Computed values

PET-OMat-S (machine-learned potential) predicts that NaAuH2O2 (Pm) (remark: doubtful: it relaxed to a cell whose proportions differ from the given one's by over 8%) has a mean atomic volume of 12 Å3/atom.
DFT (PBE) predicts that orthorhombic Zr2O3S (Pmm2) (remark: doubtful) has a hole effective mass m_h* harmonically averaged over directions of 1.280 m₀.
DFT (r2SCAN) predicts that rhombohedral MgCr4Te8 (R-3m) (remark: doubtful: it includes the strain energy of another functional's geometry) has a formation energy per atom of -0.5 eV per atom.
SevenNet-l3i5 (machine-learned potential) predicts that monoclinic FeNi3B3 (Cc) (under biaxial strain of +1.6% in the (001) plane) has a mean atomic volume of 9 Å3/atom.
PBE+U gives Bi2Fe2Al2O9 (Pbam) a net magnetic moment μ of 0.0 μB per atom.
DFT (PBE) gives tetragonal Zr2Ag (I4/mmm) a density of states within about 0.2 eV of the Fermi energy of 0.655 states/eV per atom and an average Fermi velocity of 4.092 10⁵ m/s.
PET-MAD-S 1.6 (machine-learned potential) predicts that trigonal CdHgZn2S4 (P3m1) (under biaxial strain of -2% in the (0001) plane) has a mean atomic volume of 22 Å3/atom.
PET-OMAD-S (machine-learned potential) gives monoclinic RuPdNi2Si4 (Pm) (+2.25% strain applied along the [010] axis) a mean atomic volume of 13 Å3/atom.